Within r²SCAN+rVV10, Ca2AcPaSe6 [R3] is found to have an electrons per atom (filled shells, Se 4p) of 4.7 and a band centre from the valence band top (filled shells, Se 4p) of -1.26 eV.
Na4Zn2SnGe [Amm2] was studied in r2SCAN, where its electrons per atom (filled shells, Zn 3d) equals 10, its band centre from the Fermi level (filled shells, Zn 3d) equals -7.49 eV, its electrons per atom (filled shells, Sn 5s) equals 1.7, its band centre from the Fermi level (filled shells, Sn 5s) equals -6.95 eV, its electrons per atom (filled shells, Sn 5p) equals 4.0 and its band centre from the Fermi level (filled shells, Sn 5p) equals -1.61 eV.
Within r2SCAN, Y4MgIr [F-43m] is found to have an electrons per atom (filled shells, Y 4d) of 2.1, a band centre from the Fermi level (filled shells, Y 4d) of -1.48 eV, an electrons per atom (filled shells, Ir 5d) of 8.1 and a band centre from the Fermi level (filled shells, Ir 5d) of -2.78 eV.
Cs2KCu3P2 [R-3m] was studied in r²SCAN+rVV10, where its electrons per atom (filled shells, P 3p) equals 4.5 and its band centre from the valence band top (filled shells, P 3p) equals -2.02 eV.
Within r2SCAN, Sr3Mg2In9 [Immm] is found to have an electrons per atom (filled shells, In 5s) of 1.2, a band centre from the Fermi level (filled shells, In 5s) of -5.79 eV, an electrons per atom (filled shells, In 5p) of 2.5 and a band centre from the Fermi level (filled shells, In 5p) of -2.73 eV.
SrLaRh2In4 [Amm2] was studied in r2SCAN, where its electrons per atom (filled shells, In 5s) equals 1.1, its band centre from the Fermi level (filled shells, In 5s) equals -5.91 eV, its electrons per atom (filled shells, In 5p) equals 2.1 and its band centre from the Fermi level (filled shells, In 5p) equals -2.65 eV.
Within r2SCAN, Ba₂Pt₄CuIn₃ intermetallic [P4̄m2, #115] is found to have an electrons per atom (filled shells, Ba 5p) of 5.9, a band centre from the Fermi level (filled shells, Ba 5p) of -13.48 eV, an electrons per atom (filled shells, Pt 5d) of 9.2, a band centre from the Fermi level (filled shells, Pt 5d) of -2.93 eV, an electrons per atom (filled shells, Cu 3d) of 9.8 and a band centre from the Fermi level (filled shells, Cu 3d) of -2.15 eV.
Within r2SCAN, cryolite-type CuNa₃F₆ is found to have an electrons per atom (filled shells, Cu 3d) of 8.7, a band centre from the valence band top (filled shells, Cu 3d) of -3.03 eV, an electrons per atom (filled shells, F 2p) of 5.7 and a band centre from the valence band top (filled shells, F 2p) of -1.70 eV.
PdPtBr6 [P-31m] was studied in r²SCAN+rVV10, where its electrons per atom (filled shells, Pd 4d) equals 8.8, its band centre from the valence band top (filled shells, Pd 4d) equals -2.50 eV, its electrons per atom (filled shells, Pt 5d) equals 8.3, its band centre from the valence band top (filled shells, Pt 5d) equals -4.21 eV, its electrons per atom (filled shells, Br 4p) equals 5.2 and its band centre from the valence band top (filled shells, Br 4p) equals -2.69 eV.
LaPd₂Al₅ intermetallic [Immm, #71] was studied in r2SCAN, where its electrons per atom (filled shells, Al 3p) equals 2.1 and its band centre from the Fermi level (filled shells, Al 3p) equals -3.44 eV.
C10H20O6 [P21] was studied in r²SCAN+rVV10, where its electrons per atom (filled shells, C 2p) equals 2.8, its band centre from the valence band top (filled shells, C 2p) equals -4.45 eV, its electrons per atom (filled shells, H 1s) equals 0.7, its band centre from the valence band top (filled shells, H 1s) equals -4.97 eV, its electrons per atom (filled shells, O 2p) equals 4.7 and its band centre from the valence band top (filled shells, O 2p) equals -3.50 eV.
lanthanum tantalum nitride (LaTaN₂) [Pnma, #62] was studied in r2SCAN, where its electrons per atom (filled shells, N 2p) equals 4.0 and its band centre from the Fermi level (filled shells, N 2p) equals -4.63 eV.
Within r2SCAN, Y₃In₂Al intermetallic [Cmmm, #65] is found to have an electrons per atom (filled shells, Al 3p) of 2.2 and a band centre from the Fermi level (filled shells, Al 3p) of -2.17 eV.
Within r2SCAN, CdCaSi₂O₆ [P1̄, #2] is found to have an electrons per atom (filled shells, Cd 4d) of 9.9, a band centre from the valence band top (filled shells, Cd 4d) of -5.81 eV, an electrons per atom (filled shells, Si 3p) of 0.9, a band centre from the valence band top (filled shells, Si 3p) of -4.19 eV, an electrons per atom (filled shells, O 2p) of 5.2 and a band centre from the valence band top (filled shells, O 2p) of -2.43 eV.
cobalt scandium oxide (CoSc₂O₄) [Fd3̄m, #227] was studied in r²SCAN+U, where its electrons per atom (filled shells, Co 3d) equals 7.2, its band centre from the valence band top (filled shells, Co 3d) equals -2.50 eV, its electrons per atom (filled shells, Sc 3d) equals 1.2, its band centre from the valence band top (filled shells, Sc 3d) equals -2.92 eV, its electrons per atom (filled shells, O 2p) equals 5.1 and its band centre from the valence band top (filled shells, O 2p) equals -2.52 eV.
Within r2SCAN, β-Sn₂P₂O₇ is found to have an electrons per atom (filled shells, O 2p) of 5.0 and a band centre from the valence band top (filled shells, O 2p) of -4.17 eV.
hafnium ruthenium arsenide (Hf₆RuAs₂) [P6̄2m, #189] was studied in r2SCAN, where its electrons per atom (filled shells, Hf 5d) equals 3.1, its band centre from the Fermi level (filled shells, Hf 5d) equals -2.14 eV, its electrons per atom (filled shells, Ru 4d) equals 7.3, its band centre from the Fermi level (filled shells, Ru 4d) equals -2.87 eV, its electrons per atom (filled shells, As 4s) equals 1.5 and its band centre from the Fermi level (filled shells, As 4s) equals -12.00 eV.
Cs2NpTa3O12 [R-3m] was studied in r2SCAN, where its electrons per atom (filled shells, Cs 5p) equals 6.0, its band centre from the valence band top (filled shells, Cs 5p) equals -6.42 eV, its electrons per atom (filled shells, Np 6d) equals 1.7, its band centre from the valence band top (filled shells, Np 6d) equals -3.80 eV, its electrons per atom (filled shells, Np 5f) equals 3.5 and its band centre from the valence band top (filled shells, Np 5f) equals -2.48 eV.
Rb2Y2ZrSe6 [C2/m] was studied in r²SCAN+rVV10, where its electrons per atom (filled shells, Rb 4p) equals 6.0, its band centre from the valence band top (filled shells, Rb 4p) equals -10.62 eV, its electrons per atom (filled shells, Y 4d) equals 1.8, its electrons per atom (filled shells, Zr 4d) equals 2.5, its electrons per atom (filled shells, Se 4p) equals 4.8 and its band centre from the valence band top (filled shells, Se 4p) equals -1.79 eV.
Within r2SCAN, lutetium bismuth oxide (LuBi₃O₆) [R3̄, #148] is found to have an electrons per atom (filled shells, Bi 6p) of 1.4, a band centre from the valence band top (filled shells, Bi 6p) of -3.61 eV, an electrons per atom (filled shells, O 2p) of 5.0 and a band centre from the valence band top (filled shells, O 2p) of -2.50 eV.
Within r²SCAN+rVV10, C₂H₃N₃O₄SZn [P1̄, #2] is found to have an electrons per atom (filled shells, Zn 3d) of 10, a band centre from the valence band top (filled shells, Zn 3d) of -4.09 eV, an electrons per atom (filled shells, C 2p) of 2.5, a band centre from the valence band top (filled shells, C 2p) of -5.40 eV, an electrons per atom (filled shells, O 2p) of 5.0 and a band centre from the valence band top (filled shells, O 2p) of -2.75 eV.
Within r2SCAN, ScFePt₂ intermetallic [P4/mmm, #123] is found to have an electrons per atom (filled shells, Sc 3d) of 1.9, a band centre from the Fermi level (filled shells, Sc 3d) of -3.20 eV, an electrons per atom (filled shells, Fe 3d) of 6.6, a band centre from the Fermi level (filled shells, Fe 3d) of -2.95 eV, an electrons per atom (filled shells, Pt 5d) of 9.0 and a band centre from the Fermi level (filled shells, Pt 5d) of -3.89 eV.
Ba3AgIn3 [C2/m] was studied in r2SCAN, where its electrons per atom (filled shells, In 5p) equals 2.8 and its band centre from the Fermi level (filled shells, In 5p) equals -1.34 eV.
Within r2SCAN, Al₂Ba₄NaB₈O₁₈Cl₃ [P4₂nm, #102] is found to have an electrons per atom (filled shells, Ba 5p) of 6.0, a band centre from the valence band top (filled shells, Ba 5p) of -10.61 eV, an electrons per atom (filled shells, Al 3p) of 0.7, a band centre from the valence band top (filled shells, Al 3p) of -4.13 eV, an electrons per atom (filled shells, B 2p) of 1.1 and a band centre from the valence band top (filled shells, B 2p) of -5.27 eV.
YAlSn2 [P4/mmm] was studied in r2SCAN, where its electrons per atom (filled shells, Sn 5p) equals 2.5 and its band centre from the Fermi level (filled shells, Sn 5p) equals -3.33 eV.
Within r²SCAN+U, FeLaGe₂O₇ [P2₁/c, #14] is found to have an electrons per atom (filled shells, La 5d) of 1.1, a band centre from the valence band top (filled shells, La 5d) of -2.79 eV, an electrons per atom (filled shells, La 4f) of 0.2, a band centre from the valence band top (filled shells, La 4f) of -1.91 eV, an electrons per atom (filled shells, Fe 3d) of 5.6 and a band centre from the valence band top (filled shells, Fe 3d) of -5.42 eV.
Within r2SCAN, thallium uranium osmium oxide (Tl₂U₃OsO₁₂) [Cm, #8] is found to have an electrons per atom (filled shells, U 5f) of 2.5, a band centre from the Fermi level (filled shells, U 5f) of -3.16 eV, an electrons per atom (filled shells, Os 5d) of 5.1, a band centre from the Fermi level (filled shells, Os 5d) of -5.04 eV, an electrons per atom (filled shells, O 2p) of 4.6 and a band centre from the Fermi level (filled shells, O 2p) of -3.91 eV.
CuSe [P63mc] was studied in r2SCAN, where its electrons per atom (filled shells, Cu 3d) equals 9.6, its band centre from the Fermi level (filled shells, Cu 3d) equals -2.62 eV, its electrons per atom (filled shells, Se 4p) equals 4.7 and its band centre from the Fermi level (filled shells, Se 4p) equals -3.16 eV.
nickel tin boride (Ni₂₀Sn₃B₆) [Fm3̄m, #225] was studied in r2SCAN, where its electrons per atom (filled shells, B 2p) equals 2.8 and its band centre from the Fermi level (filled shells, B 2p) equals -4.72 eV.
Within r2SCAN, YAg2Ge2 [I4/mmm] is found to have an electrons per atom (filled shells, Y 4d) of 2.1, a band centre from the Fermi level (filled shells, Y 4d) of -2.68 eV, an electrons per atom (filled shells, Ag 4d) of 9.8, a band centre from the Fermi level (filled shells, Ag 4d) of -5.58 eV, an electrons per atom (filled shells, Ge 4s) of 1.4 and a band centre from the Fermi level (filled shells, Ge 4s) of -9.38 eV.
Within r²SCAN+U, sodium lithium titanium chloride (NaLi₂TiCl₆) [P1, #1] is found to have an electrons per atom (filled shells, Ti 3d) of 2.4, a band centre from the valence band top (filled shells, Ti 3d) of -2.53 eV, an electrons per atom (filled shells, Cl 3p) of 5.6 and a band centre from the valence band top (filled shells, Cl 3p) of -2.98 eV.
lanthanum europium silicide (La₂EuSi₂) [P4/mbm, #127] was studied in r2SCAN, where its electrons per atom (filled shells, La 5d) equals 2.1, its band centre from the Fermi level (filled shells, La 5d) equals -1.64 eV, its electrons per atom (filled shells, La 4f) equals 0.1, its band centre from the Fermi level (filled shells, La 4f) equals -1.22 eV, its electrons per atom (filled shells, Eu 5d) equals 1.5 and its band centre from the Fermi level (filled shells, Eu 5d) equals -1.86 eV.